r²SCAN gives Hf on Ni's site in amorphous Ni50Ta50 (mean over sites) (remark: not checked against measurements; a learned potential made the glass; some hops differ from the host atom's; only 2 sites gave a value; sites were chosen for an easy hop of the host's atom) an E_bind to an adjacent Ni vacancy (> 0 for attraction) of 0.31 eV.
RPBE on r2SCAN geometries predicts that Zr on Ni's site in amorphous Ni50Zr50 (mean over sites) (remark: not checked against measurements; a learned potential made the glass; only 1 site gave a value; sites were chosen for an easy hop of the host's atom) has an E_bind to an adjacent Ni vacancy (> 0 for attraction) of 0.05 eV and a hopping barrier to a neighbouring vacant Ni site of 0.07 eV.
RPBE on r2SCAN geometries predicts that substitutional Ag on the Ni site in amorphous Ni₅₀Ta₅₀ (mean over sites) (remark: not checked against measurements; a learned potential made the glass; only 2 sites gave a value; sites were chosen for an easy hop of the host's atom) has an E_bind to an adjacent Ni vacancy (> 0 for attraction) of 0.23 eV and a hopping barrier to a neighbouring vacant Ni site of 1.26 eV.
r²SCAN gives Sn on Ni's site in amorphous Ni55W45 (mean over sites) (remark: not checked against measurements; a learned potential made the glass; only 1 site gave a value; sites were chosen for an easy hop of the host's atom) an E_bind to an adjacent Ni vacancy (> 0 for attraction) of -0.33 eV.